DFT results

BaMgCuAs₂ (I4̄m2, no. 119)
functional: r²SCAN
interband ε2 (3 eV): 7.8
interband ε2 (5 eV): 10

Hf₅Rh₃ (P4/mmm, no. 123)
functional: r²SCAN
interband ε2 (0.5 eV): 59
interband ε2 (0.75 eV): 40
interband ε2 (1 eV): 33
interband ε2 (1.25 eV): 32
interband ε2 (1.5 eV): 29
interband ε2 (2 eV): 20

MgIn4Sn5 (P4/mmm)
functional: r²SCAN
interband ε2 (0.5 eV): 126
interband ε2 (0.75 eV): 53
interband ε2 (1 eV): 48
interband ε2 (1.25 eV): 45
interband ε2 (1.5 eV): 32
interband ε2 (2 eV): 19

Y3MgIr2PdZn2 (Amm2)
functional: r²SCAN
interband ε2 (3 eV): 15
interband ε2 (5 eV): 6.2

LaNiGa11 (C2/m)
functional: r²SCAN
interband ε2 (0.5 eV): 157
interband ε2 (0.75 eV): 114
interband ε2 (1 eV): 81
interband ε2 (1.25 eV): 70
interband ε2 (1.5 eV): 55
interband ε2 (2 eV): 33

La₅RuTe₂ (Pbam, no. 55)
functional: r2SCAN+rVV10
interband ε2 (3 eV): 9.7
interband ε2 (5 eV): 9.2

VW₂Ru₉ (P4/mmm, no. 123)
functional: r²SCAN
interband ε2 (3 eV): 30
interband ε2 (5 eV): 10

FeAl (P4/mmm, no. 123)
functional: r²SCAN
interband ε2 (0.5 eV): 37
interband ε2 (0.75 eV): 25
interband ε2 (1 eV): 25
interband ε2 (1.25 eV): 28
interband ε2 (1.5 eV): 18
interband ε2 (2 eV): 14

Ti8ZnC4 (C2/m)
functional: r²SCAN
interband ε2 (3 eV): 14
interband ε2 (5 eV): 9.6

Ru₂ZrSi (Cmcm, no. 63)
functional: r²SCAN
interband ε2 (0.5 eV): 29
interband ε2 (0.75 eV): 20
interband ε2 (1 eV): 23
interband ε2 (1.25 eV): 25
interband ε2 (1.5 eV): 23
interband ε2 (2 eV): 28

Pd₄Ag₃ (I4/mmm, no. 139)
functional: r²SCAN
interband ε2 (0.5 eV): 47
interband ε2 (0.75 eV): 40
interband ε2 (1 eV): 30
interband ε2 (1.25 eV): 24
interband ε2 (1.5 eV): 21
interband ε2 (2 eV): 17

Ag₅Ga₃ (Pmm2, no. 25)
functional: r²SCAN
interband ε2 (0.5 eV): 116
interband ε2 (0.75 eV): 60
interband ε2 (1 eV): 49
interband ε2 (1.25 eV): 37
interband ε2 (1.5 eV): 26
interband ε2 (2 eV): 15

Sc₂PtSi (P2₁/m, no. 11)
functional: r²SCAN
interband ε2 (3 eV): 10
interband ε2 (5 eV): 9.5

ScMg₂Ru (Immm, no. 71)
functional: r²SCAN
interband ε2 (3 eV): 20
interband ε2 (5 eV): 5.2

La₃U₂Tc₄ (C2/m, no. 12)
functional: r²SCAN
interband ε2 (3 eV): 20
interband ε2 (5 eV): 11

LaPdSn₃ (Pmn2₁, no. 31)
functional: r²SCAN
interband ε2 (0.5 eV): 23
interband ε2 (0.75 eV): 33
interband ε2 (1 eV): 43
interband ε2 (1.25 eV): 43
interband ε2 (1.5 eV): 36
interband ε2 (2 eV): 29